DFT results

| formula | system | theory | remark | result |
|---|---|---|---|---|
| clean Ru(0001) surface | reaction [C5H6O2]H* + Hf(NMe2)4 → [C5H6O2]Hf(NMe2)3* + HNMe2 (Hf(NMe2)4 = tetrakis(dimethylamido)hafnium) at a full inhibitor layer of acetylacetone (enol) (bound by Hacac → C5H7O2* + ½ H2; 2.5 per nm²), 1.57 nm² cell, gas at 10 Pa | transition-state theory on optB88-vdW//r²SCAN+rVV10 | not checked against measurements; with estimated vibrations | log10 of net reaction events per site per second at 150 °C, disregarding competing reactions 0.8; log10 of net reaction events per site per second at 250 °C, disregarding competing reactions -0.7; log10 of net reaction events per site per second at 350 °C, disregarding competing reactions -1.6 |
| amorphous SiO2 with 4.1 OH per nm² | reaction O-H* + Ru(PhEt)(Et-chd) → O-Ru(PhEt)(Et-chd·H)* (Ru(PhEt)(Et-chd) = (1-ethyl-1,4-cyclohexadiene)(ethylbenzene)ruthenium) at a full inhibitor layer of (dimethylamino)trimethylsilane (bound by SiMe3(NMe2) + H* → SiC3H9* + C2H7N; 2.8 per nm²), 1.45 nm² cell, gas at 10 Pa | transition-state theory on ωB97M-V//r²SCAN+rVV10 | not checked against measurements; a higher saddle may lie on the way; a spectator ligand has slipped on or left its metal; an unconfirmed saddle; crowded by its periodic images; one patch of a glass that a learned potential made; the product can fall back, so it assumes a further step that takes 1 s; the slab has a lower form; with estimated vibrations | log10 of net reaction events per site per second at 150 °C, disregarding competing reactions -40.3; log10 of net reaction events per site per second at 250 °C, disregarding competing reactions -35.8; log10 of net reaction events per site per second at 350 °C, disregarding competing reactions -32.7 |
| bare Mo(110) | reaction C2F3O* → CF3* + CO* at a full inhibitor layer of CF3COOH (bound by CF3COOH → C2OF3* + O* + ½ H2; 3.9 per nm²), 1.54 nm² cell | transition-state theory on r²SCAN+rVV10 | this method missed its lab check on layers' densities and losses; faster ways of decomposing weren't searched; the product can fall back, so it assumes a further step that takes 1 s; the products may lie far above their lowest places | log10 of net reaction events per site per second at 150 °C, disregarding competing reactions -16.4; log10 of net reaction events per site per second at 250 °C, disregarding competing reactions -13.2; log10 of net reaction events per site per second at 350 °C, disregarding competing reactions -11.1; log10 of net reaction events per site per second at 450 °C, disregarding competing reactions -9.6 |
| clean W(110) surface | reaction HfCl4 → HfCl3* + Cl* at a full inhibitor layer of thiophene (bound by thiophene → C4H4S*; 2.7 per nm²), less one molecule per cell,, 1.48 nm² cell, gas at 10 Pa | transition-state theory on optB88-vdW//r²SCAN+rVV10 | not checked against measurements; an unconfirmed saddle; the product can fall back, so it assumes a further step that takes 1 s; with estimated vibrations | log10 of net reaction events per site per second at 150 °C, disregarding competing reactions -5.2; log10 of net reaction events per site per second at 250 °C, disregarding competing reactions -4.1; log10 of net reaction events per site per second at 350 °C, disregarding competing reactions -3.4 |
| OH-terminated amorphous Al2O3 (7.2 OH nm⁻²) | reaction O-H* + Mo(NtBu)2(NMe2)2 → O-Mo(NtBu)2(NMe2)* + HNMe2 (Mo(NtBu)2(NMe2)2 = bis(tert-butylimido)bis(dimethylamido)molybdenum) at a full inhibitor layer of acetylacetone (enol) (bound by Hacac + OH* → C5H7O2* + H2O; 3.6 per nm²), less one molecule per cell,, 1.11 nm² cell, gas at 10 Pa | transition-state theory on r²SCAN+rVV10 | not checked against measurements; a lower path may exist; crowded by its periodic images; one patch of a glass that a learned potential made; the slab has a lower form; with estimated vibrations | log10 of net reaction events per site per second at 150 °C, disregarding competing reactions -18.1; log10 of net reaction events per site per second at 250 °C, disregarding competing reactions -16.1; log10 of net reaction events per site per second at 350 °C, disregarding competing reactions -14.7 |
| OH-terminated amorphous HfO2 (6.7 OH nm⁻²) | reaction O-H* + Hf(OtBu)4 → O-Hf(OtBu)3* + tBuOH (Hf(OtBu)4 = tetrakis(tert-butoxo)hafnium) at a full inhibitor layer of bis(dimethylamino)dimethylsilane (bound by SiMe2(NMe2)2 + H* → SiC4H12N* + C2H7N; 1.7 per nm²), less one molecule per cell,, 1.19 nm² cell, gas at 10 Pa | transition-state theory on optB88-vdW//r²SCAN+rVV10 | not checked against measurements; crowded by its periodic images; one patch of a glass that a learned potential made; with estimated vibrations | log10 of net reaction events per site per second at 150 °C, disregarding competing reactions 3.9; log10 of net reaction events per site per second at 250 °C, disregarding competing reactions 4.0; log10 of net reaction events per site per second at 350 °C, disregarding competing reactions 3.1 |
| amorphous Ta2O5 with 4.7 OH per nm² | reaction O-H* + Hf(NO3)4 → O-Hf(NO3)3* + HNO3, 1.27 nm² cell, gas at 10 Pa | transition-state theory on HSE06-D3(BJ)//r²SCAN+rVV10 | r2SCAN+rVV10 missed its lab check on sticking probabilities; one patch of a glass that a learned potential made; the saddle may be that of another motion; the slab has a lower form | log10 of net reaction events per site per second at 150 °C, disregarding competing reactions -1.9; log10 of net reaction events per site per second at 250 °C, disregarding competing reactions 1.1; log10 of net reaction events per site per second at 350 °C, disregarding competing reactions 3.1; log10 of net reaction events per site per second at 450 °C, disregarding competing reactions 3.8 |
| amorphous Si3N4 with 4.3×10¹⁴ cm⁻² NH2 and 4.3×10¹⁴ cm⁻² NH | reaction C3H4F3S* → C3H3F3 + S* + H* at a full inhibitor layer of CF3C2H4SH (bound by CF3C2H4SH + NH2* → C3H4SF3* + NH3; 3.4 per nm²), 1.16 nm² cell | transition-state theory on ωB97M-V//r²SCAN+rVV10 | r2SCAN+rVV10 missed its lab check on layers' densities and losses; its edge-sharing tetrahedra may be unusually reactive; one patch of a glass that a learned potential made; the loss may only thin the layer; the slab has a lower form | log10 of net reaction events per site per second at 150 °C, disregarding competing reactions -13.6; log10 of net reaction events per site per second at 250 °C, disregarding competing reactions -8.5; log10 of net reaction events per site per second at 350 °C, disregarding competing reactions -5.0; log10 of net reaction events per site per second at 450 °C, disregarding competing reactions -2.5 |
| clean Cu(111) surface | reaction Hf(NMe2)4 → Hf(NMe2)3* + NMe2* (Hf(NMe2)4 = tetrakis(dimethylamido)hafnium) at a full inhibitor layer of pyridine (bound by pyridine → C5H4N* + ½ H2; 4.7 per nm²), less one molecule per cell,, 1.48 nm² cell, gas at 10 Pa | transition-state theory on optB88-vdW//r²SCAN+rVV10 | not checked against measurements; from a constrained structure, not a true saddle; the final products' energy is unknown; the inhibitors move aside, over an unknown barrier; with estimated vibrations | log10 of net reaction events per site per second at 150 °C, disregarding competing reactions -27.5; log10 of net reaction events per site per second at 250 °C, disregarding competing reactions -23.3; log10 of net reaction events per site per second at 350 °C, disregarding competing reactions -20.4 |
| pristine TiN(100) | reaction [C4H10O3P]* + Ru(tmm)(CO)3 → [C4H10O3P]Ru(tmm)(CO)2* + CO (Ru(tmm)(CO)3 = tricarbonyl(trimethylenemethane)ruthenium) at a full inhibitor layer of butylphosphonic acid (bound by BuPO3H2 → PC4H10O3* + ½ H2; 5.6 per nm²), less one molecule per cell,, 1.78 nm² cell, gas at 10 Pa | transition-state theory on r²SCAN+rVV10 | not checked against measurements; from a constrained structure, not a true saddle; the final products' energy is unknown; with estimated vibrations | log10 of net reaction events per site per second at 150 °C, disregarding competing reactions -43.9; log10 of net reaction events per site per second at 250 °C, disregarding competing reactions -36.0; log10 of net reaction events per site per second at 350 °C, disregarding competing reactions -30.6 |
| clean Pt(111) surface | reaction Hf(MeCp)2Me2 → Hf(MeCp)2Me* + Me* (Hf(MeCp)2Me2 = dimethylbis(methylcyclopentadienyl)hafnium), 1.07 nm² cell, gas at 10 Pa | transition-state theory on optB88-vdW//r²SCAN+rVV10 | r2SCAN+rVV10 missed its lab check on sticking probabilities; a lower, reacted state exists; its electronic state is in doubt; with estimated vibrations | log10 of net reaction events per site per second at 150 °C, disregarding competing reactions 4.1; log10 of net reaction events per site per second at 250 °C, disregarding competing reactions 4.1; log10 of net reaction events per site per second at 350 °C, disregarding competing reactions 4.0; log10 of net reaction events per site per second at 450 °C, disregarding competing reactions 2.9 |